First-principles data

1. V₂B₃ (space group Cmcm), +1% isotropic strain within the (001) plane: r2SCAN meta-GGA electronic DOS in a window of about ±0.2 eV centered on the Fermi energy 0.388 states/eV per atom, E_strained − E_unstrained 3.524 meV atom⁻¹, average in-plane stress (tensile positive) 6.652 GPa
2. ZrSi₂C₃ (space group Imm2): SevenNet-0 (machine-learned potential) frequency of the lowest Γ-point optical mode (negative values denote imaginary frequencies) 163.0 cm^-1
3. Al₂S₂Te (space group I4₁md): r2SCAN meta-GGA ΔE_f -1.05 eV/atom
4. K2NaZnF6 (space group Fm-3m): WC ΔE_f -2.38 eV/atom